Within r²SCAN+rVV10, monoclinic ScPO<sub>4</sub>·2H<sub>2</sub>O in P2<sub>1</sub>/c, no. 14 is found to have a shear modulus of 29 GPa and a Young's modulus of 74 GPa.

Chevrel-phase SnMo<sub>6</sub>Se<sub>8</sub> was studied in PBEsol, where its shear modulus equals 27 GPa and its Young's modulus equals 72 GPa.

Within r2SCAN, Mn2InSn in I4mm is found to have a shear modulus of 42 GPa and a Young's modulus of 104 GPa.

Within r2SCAN, B<sub>2</sub>O<sub>3</sub>-I is found to have a shear modulus of 50 GPa and a Young's modulus of 113 GPa. Experimentally, B2O3 (amorphous) has a shear modulus of 6.8 GPa (glass, listed for glass transition range). Experimentally, B2O3 (amorphous, glass) has a Young's modulus of 17.4 GPa (ultrasonic).

Within r²SCAN+U, triclinic Mn<sub>5</sub>Fe<sub>4</sub>O<sub>12</sub> in P-1, no. 2 is found to have a shear modulus of 59 GPa and a Young's modulus of 157 GPa.

Within r2SCAN, K2NaH2IO6·4H2O in P-1 is found to have a shear modulus of 12 GPa and a Young's modulus of 33 GPa.

Mn2ZnGa in P4/mmm was studied in r2SCAN, where its shear modulus equals 57 GPa and its Young's modulus equals 142 GPa.

Mn3Co4Al in I4/mmm was studied in r2SCAN, where its shear modulus equals 126 GPa and its Young's modulus equals 313 GPa.

cubic Ba<sub>2</sub>MnTeO<sub>6</sub> in Fm-3m, no. 225 was studied in r²SCAN+U, where its shear modulus equals 70 GPa and its Young's modulus equals 177 GPa.

TlScS2 in P63/mmc was studied in r2SCAN, where its shear modulus equals 31 GPa and its Young's modulus equals 79 GPa.

Within r2SCAN, hexagonal ZrMoN<sub>2</sub> in P6<sub>3</sub>/mmc, no. 194 is found to have a shear modulus of 126 GPa and a Young's modulus of 330 GPa.

monoclinic Sc<sub>3</sub>Co<sub>2</sub> in C2/m, no. 12 was studied in r2SCAN, where its shear modulus equals 30 GPa and its Young's modulus equals 79 GPa.